Calculated properties

When Na2Au2ThTe4 (C2/m) is calculated with r2SCAN+rVV10, the quadrupole coupling size (Au) is 235 MHz and the highest NQR line (Au) is 118 MHz.
When Sc<sub>3</sub>ZrIr (C2/m) is calculated with DFT (r2SCAN), the quadrupole coupling size (Ir) is 181 MHz and the highest NQR line (Ir) is 103 MHz.